| crystal | case | theory | remark | result |
|---|---|---|---|---|
| amorphous InGaZnO4 of low density (5.53 g/cm³) | O atom (bonded to 1 In, 2 Ga and 1 Zn; 3.66 Å from the defect) at interstitial H (charge -1; as H on metal; nearest metals Zn at 1.6 Å, Zn at 2.0 Å, Zn at 2.6 Å, Ga at 3.1 Å and Ga at 3.2 Å) | r2SCAN | not checked against measurements; a learned potential made the glass; usually not the lowest form at this charge; without the cell's charged background, about 0.2 eV higher per unit of positive charge; with the core hole its sign may differ | initial-state O 1s binding-energy shift (relative to its element's mean in the defect-free film) -0.42 eV; initial-state O 1s binding-energy shift (relative to the same atom without the defect) 0.01 eV |
| rearranged form of amorphous SiO2 with OH, after adsorbing 5.5 HF per nm² | reaction HF(g) → HF(surface, split or whole), 1.45 nm² cell | (RPA+rSE)@PBEsol//r²SCAN+rVV10 | not checked against measurements; a rebuilt layer, which a real surface needn't reach; one patch of a glass that a learned potential made | mean reaction energy (from zero up to this coverage) -0.87 eV |